{"formula": "2×1-reconstructed Si(100) with both atoms of each dimer terminated by one Cl apiece", "case": "reaction Si2H6 → SiH2(SiH3)* + H* (opening one of the surface's Si-Si bonds), surface cell area 1.18 nm², p = 10 Pa", "xc": "transition-state theory on HSE06-D3(BJ)//r2SCAN+rVV10", "remark": "r2SCAN+rVV10 missed its lab check on sticking probabilities; a higher saddle may lie on the way; a lower, reacted state exists; with estimated vibrations", "base-10 logarithm of the unimolecular rate constant from the adsorbed state in s⁻¹ at 250 °C": -8.8}
{"formula": "interstitial C at the asymmetric 48.9° grain boundary (1 -4 0)/(-10 -2 7) (Σ51) in bcc Mo", "case": "site ranked 24 of 123 from the most stable by a learned potential, 0.81 solute atoms per nm²", "xc": "r2SCAN + Landauer transport", "remark": "this method missed its lab check on pure metals' clean boundaries", "increase in resistance-area product over the clean boundary [fΩ m²]": 0.014, "specific resistance (resistance × area) [fΩ m²]": 1.03, "average reflection probability R for electrons incident from the (1 -4 0) grain [%]": 56.7, "average reflection probability R for electrons incident from the (-10 -2 7) grain [%]": 54.5, "Landauer–Büttiker conductance per unit area [×10¹⁵ S/m²]": 0.5385}
{"formula": "clean In₂O₃(111) surface of the bixbyite phase", "case": "ligand transfer O* + SF4 → O-SF3* + F*, which hands F to a top In atom (originally bonded to 5 O), in-plane supercell area: 1.78 nm2", "xc": "HSE06-D3(BJ)//r2SCAN+rVV10", "remark": "not checked against measurements", "adsorption energy before reaction (negative if bound) [eV]": -0.83}
{"formula": "IrF6 adsorbed on Ir(111) precovered with 5.8 F per nm²", "case": "1.03 nm² cell", "xc": "RPBE//rev-vdW-DF2", "remark": "the same calculation in rev-vdW-DF2 missed its lab check on clean surfaces", "E_ads (negative if bound) [eV]": -0.77, "coverage-induced change in adsorption energy from the clean surface (positive if weaker) [eV]": 0.44}